Simulation summary

| Compound | Space group | System | Functional | Remark | Result |
|---|---|---|---|---|---|
| anosovite-type N$_5$Ta$_3$ | - | substitutional Br on the N site (Br$_\text{N}$), 8f Wyckoff site, 3 Ta neighbours at a mean 2.01 Å, elemental reservoirs | r2SCAN with HSE06 band edges | not converged with the cell's size; not checked against measurements | E$_{form}$ (E$_F$ at midgap) 1.17 eV; thermodynamically stable charge state at E$_F$ = E$_{VBM}$ + E$_g$/2 2 e |
| beta-N$_4$Si$_3$ | #176 | substitutional P on the Si site (P$_\text{Si}$), μ$_i$ = μ$_i$(pure element) for every species | r2SCAN with HSE06 band edges | not checked against measurements | E$_{form}$ (E$_F$ at midgap) 3.01 eV; thermodynamically stable charge state at E$_F$ = E$_{VBM}$ + E$_g$/2 1 e |
| MgO | - | substitutional La on the Mg site (La$_\text{Mg}$), μ$_i$ = μ$_i$(pure element) for every species | DFT-HSE06 | a lower state may be missing; a hybrid suits this metal reservoir poorly; not checked against measurements | E$_{form}$ (E$_F$ at midgap) 2.05 eV; thermodynamically stable charge state at E$_F$ = E$_{VBM}$ + E$_g$/2 1 e; formation energy E$_f$ of the defect with charge +1 for a Fermi level at the top of the valence band -1.22 eV |
| molybdenite (MoS$_2$) | #194 | As interstitial (As$_\text{i}$), at the chemical-potential limit giving the lowest formation energy, Δμ(As) = 0 eV (elemental reference) | r2SCAN+rVV10 with HSE06 band edges | a lower state may be missing; not checked against measurements | E$_{form}$ (E$_F$ at midgap) 4.43 eV |